Q: What does PBEsol give for the Ti-Re-Ni compound Ti<sub>3</sub>ReNi<sub>2</sub> (#123) (uniaxial ε_[100] = +3%, ε<sub>⊥</sub> = 0)?
A: The computed band gap is 0.00 eV.

Task: estimate the PBEsol result for NiZnAs (nickel zinc arsenide) (#129).
Answer: bulk modulus 119 GPa

Q: What does r2SCAN give for scandium phosphate (#14)?
A: The electron effective mass is 1.49 electron masses.

Q: What does PBEsol give for TiPd7 (I4/mmm)?
A: The lowest optical phonon at the zone centre (negative if imaginary) is 109.7 cm⁻¹.

Task: estimate the r2SCAN result for GaAlNP (#156) (remark: doubtful).
Answer: lowest optical phonon at the zone centre (negative if imaginary) 73.68 cm⁻¹

Task: estimate the r2SCAN result for Ce<sub>3</sub>CrN (cerium chromium nitride) (#221) (remark: doubtful).
Answer: formation energy -0.46 eV per atom

Task: estimate the LDA result for CsAg2ScP2O8 (P-3m1).
Answer: computed band gap 2.21 eV

Task: estimate the r2SCAN result for Mo2IrNi (Pmmm).
Answer: formation energy -0.14 eV per atom

Task: estimate the rMS-RPBEl result for Sr2MnO3 (Immm) (remark: doubtful: it includes the strain energy of another functional's geometry).
Answer: formation energy -2.27 eV per atom

Q: What does r2SCAN give for Ga<sub>7</sub>P<sub>3</sub>Bi<sub>3</sub>Sb (#160)?
A: The volume is 26.2 Å³ per atom.

Q: What does HSE06 give for the Y-Cu-Zn compound YCuZn (#12)?
A: The computed band gap is 0.00 eV.

Q: What does r2SCAN give for CaLi2Zn2 (I4/mmm) (on the lattice of CaCu2Zn2)?
A: The density of states within about 0.2 eV of the Fermi level is 0.505 states/eV per atom.